With SevenNet-l3i5 (machine-learned potential), we obtain for hexagonal AlMg6Sn in P-6m2, #187 ((11-20) in-plane biaxial strain of +2.25%, no out-of-plane cell relaxation) a strain-induced change in total energy of 5.814 meV per atom and an average in-plane stress (tensile positive) of 1.788 GPa.

Calculations on a 2D slab of ordered WS1.5Se0.5 (uniaxial ε = +1% along the shortest lattice translation) with PBE0@PBE (remark: doubtful) yield an ionization energy of 5.94 eV.

With EAM (force field), we obtain for trigonal AgCu3Ta2 in P3m1, #156 an elastic constant C11 of 64.74 GPa, an elastic constant C12 of 216.6 GPa, an elastic constant C13 of 57.97 GPa, an elastic constant C33 of 195.9 GPa and an elastic constant C44 of 13.58 GPa.

Calculations on trigonal Cu3NbTi2 in P3m1, #156 (under 15 GPa pressure) with DFT (PBEsol) yield an electronic DOS in a window of about ±0.2 eV centered on the Fermi energy of 0.959 states/eV per atom.

Calculations on ZnSiSb2 in P3m1 with DFT (LDA) (remark: doubtful: it includes the strain energy of another functional's geometry) yield a formation enthalpy of 0.16 eV/atom.

Calculations on zinc blende gallium phosphide in F-43m, #216 with DFT (LDA) yield a relative energy vs. the wurtzite polymorph of -8.98 meV per atom.

With DFT (PBE), we obtain for monoclinic ordered Sc0.875In0.125N in C2/m, #12 ((010)-plane biaxial strain: +1%) (remark: doubtful) an average electron effective mass of 0.28 m_0.

With DFT (PBEsol), we obtain for Pt2GeSi in P21/m (+1% biaxial strain in the (001) plane) an electronic DOS in a window of about ±0.2 eV centered on the Fermi energy of 0.250 states/eV per atom, a strain-induced change in total energy of 2.219 meV per atom and an average in-plane stress (tensile positive) of 2.521 GPa.

With DFT (PBEsol), we obtain for CdZnS2 in P3m1 (-3.6% uniaxial strain along [0001]) a wavenumber of the lowest-lying optical phonon at the Brillouin zone centre (negative if imaginary) of 49.75 cm⁻¹ and a direction-averaged optical dielectric constant of 6.150.

With PET-MAD-S 1.6 (machine-learned potential), we obtain for hexagonal Au2CuSn3 in P63/mcm, #193 ((0001)-plane biaxial strain: +1%) a mean atomic volume of 21.8 Å3/atom.

With GFN1-xTB (tight binding), we obtain for trigonal AlGa4InP6 in P3m1, #156 a wavenumber of the lowest-lying optical phonon at the Brillouin zone centre (negative if imaginary) of 40.81 cm⁻¹.

Calculations on TiNi in P4/nmm with PBEsol+SOC yield an electronic DOS in a window of about ±0.2 eV centered on the Fermi energy of 1.244 states/eV per atom.